SrSc4Zn5, (110)-cut slab, ca. 7 Å thick, in the ordered crystal's own setting, outermost Sr sites occupied by Ba by GGA-PBEsol => density of states N(E) averaged over approximately E_F ± 0.2 eV 0.900 states/eV per atom
Sr4IrO6 (space group R-3c), Ag substituting for Ir, 1 in 4 by r²SCAN => lattice constant a 9.809 Å, length of lattice vector c 11.87 Å, average distance from the dopant site to its 6 nearest neighbors 2.252 Å, change in average atomic volume 1.419 %